Calculations on Zrᵢ in zirconium disilicide (ZrSi₂) (space group #63) with r2SCAN meta-GGA (remark: not checked against measurements; a lower path may exist; the path runs obliquely to this direction) yield a migration volume along c of -7.6 Å^3, a harmonic TST attempt frequency (Vineyard) for hops along c of 70 THz and an unstable-mode frequency (magnitude) at the saddle point for diffusion along [001] of 2.6 THz.